DFT results

Compound & Symmetry & Case & Method & Remark & Result \\
\hline
Si & - & antimony–hydrogen defect pair (Sb_Si–H_i), charge 0, C3v symmetry, local vibrational mode: the highest of 2, mainly a stretch of Si-H & DFT-r2SCAN & - & H→D isotope shift of the defect's harmonic vibrational frequency -492.5 1/cm; ν(H)/ν(D) (harmonic, H → D at the defect) 1.397; harmonic frequency shift on substituting ³⁰Si for ²⁸Si at a neighboring site 1.56 Å from the defect H atom -1.3 1/cm \\
monoclinic HfO2 & P21/c & Si on Hf's site next to interstitial O, charge +1, at a 3-fold site of O, C1 symmetry, local vibrational mode: the only one, mainly a stretch of O-O & DFT-r2SCAN & its lab check passed, but had no case like this & harmonic ¹⁶O → ¹⁸O isotope shift for the defect O atom -29.1 1/cm; ν_harm(¹⁸O) − ν_harm(¹⁶O) for substitution of one oxygen atom 1.35 Å from the O of the defect -28.8 1/cm \\
4H-SiC & P63mc & carbon–carbon defect pair (C_i–C_i), 4H polytype, charge +2, Cs symmetry, local vibrational mode: the 3rd highest of 4 & DFT-r2SCAN & - & Δω_harm (¹²C→¹³C at both defect C atoms) -14.3 1/cm \\
alpha-quartz SiO2 & - & carbon–carbon defect pair (C_O–C_Si), charge +2, C1 symmetry, local vibrational mode: the 3rd highest of 4 & DFT-r2SCAN & its lab check passed, but had no case like this & Δω_harm (¹²C→¹³C at both defect C atoms) -29.9 1/cm \\